Calculations on CuNi15Sb4 (P4/mmm) with DFT-r2SCAN yield a nearest-neighbour Ni–Cu distance of 2.46 Å, a smallest nickel–nickel separation d_min of 2.46 Å and a nearest-neighbour Ni–Sb distance of 2.56 Å.
Calculations on Ca2NiTeO6 (P21/c) with r²SCAN+U yield a nearest-neighbour Te–O distance of 1.93 Å, a nearest-neighbour Ni–O distance of 2.07 Å and a nearest-neighbour Ca–O distance of 2.32 Å.
Calculations on In2Au6La (Immm) with DFT-r2SCAN yield a smallest gold–gold separation d_min of 2.70 Å, a nearest-neighbour Au–In distance of 2.79 Å and a nearest-neighbour La–Au distance of 3.16 Å.
With DFT-r2SCAN, we obtain for InAg6Mg2 (P4_2/mnm) a nearest-neighbour Mg–Ag distance of 2.86 Å and a nearest-neighbour Ag–In distance of 2.88 Å.
With DFT-r2SCAN, we obtain for In2O5As (P-1) a nearest-neighbour As–O distance of 1.68 Å and a nearest-neighbour In–O distance of 2.13 Å.
Calculations on Ti3NTe (Cmcm) with DFT-r2SCAN yield a nearest-neighbour Ti–N distance of 2.05 Å and a nearest-neighbour Ti–Te distance of 2.80 Å.
With DFT-r2SCAN, we obtain for ZrCeCa2P4 (P2/m) a nearest-neighbour Zr–P distance of 2.69 Å, a nearest-neighbour Ce–P distance of 2.80 Å and a nearest-neighbour Ca–P distance of 2.88 Å.
With DFT-r2SCAN, we obtain for In3Au2Y (Pmc2_1) a nearest-neighbour Au–In distance of 2.70 Å and a nearest-neighbour Y–Au distance of 3.06 Å.
Calculations on IrNi5V2 (Pbam) with DFT-r2SCAN yield a nearest-neighbour V–Ni distance of 2.48 Å, a smallest nickel–nickel separation d_min of 2.50 Å and a nearest-neighbour V–Ir distance of 2.53 Å.
Calculations on RhNi3Hf4 (Pmm2) with DFT-r2SCAN yield a smallest nickel–nickel separation d_min of 2.62 Å, a nearest-neighbour Hf–Ni distance of 2.63 Å and a nearest-neighbour Hf–Rh distance of 2.68 Å.
With r²SCAN+rVV10, we obtain for Rb4BeAs2 (R-3m) a nearest-neighbour Be–As distance of 2.07 Å, a nearest-neighbour Rb–As distance of 3.44 Å and a nearest-neighbour Rb–Be distance of 3.54 Å.
Calculations on Ru3MnSc4 (I4/mmm) with DFT-r2SCAN yield a nearest-neighbour Sc–Ru distance of 2.73 Å and a nearest-neighbour Sc–Mn distance of 2.84 Å.